DFT results

LaY3HfZr3O14 in R-3m by LAK (remark: doubtful: it includes the strain energy of another functional's geometry) => energy of mixing from LaY3Hf4O14 and LaY3Zr4O14 in the R-3m structure -0.339 meV/atom